Computed values

We ran r2SCAN+rVV10 on the reaction Ru(PhEt)(Et-chd·H)* + H2 → RuH(PhEt)* + Et-chd·H2 on methylated amorphous SiO2 (a model of SiOCH), with 2.8 Si-CH3 and 1.4 OH per nm², carrying the product of O-H* + Ru(PhEt)(Et-chd) → O-Ru(PhEt)(Et-chd·H)* (simulation cell cross-section 1.45 nm²) (remark: not checked against measurements; a higher saddle may lie on the way; a lower path may exist; an unconfirmed saddle; its electronic state is in doubt; one patch of a glass that a learned potential made; the slab may have a lower form) and found that its activation energy from the adsorbed state is 1.27 eV and its apparent barrier (transition state vs. separated reactants) is 1.22 eV.
We ran rev-vdW-DF2//r2SCAN+rVV10 on the reaction BH3(g) → BH2* + H* (dissociative adsorption) at two bonded surface atoms (bare Si and bare Si) on Si(110) surface with its remaining dangling bonds terminated by H (periodic surface cell, 1.25 nm²) (remark: r2SCAN+rVV10 missed its lab check on barriers; a higher saddle may lie on the way; the saddle covers only a later part of the step) and found that its ΔE‡ (from the start of the path) is 0.03 eV, its apparent activation energy (TS relative to the separated reactants) is -1.68 eV and its Ea,rev is 0.33 eV.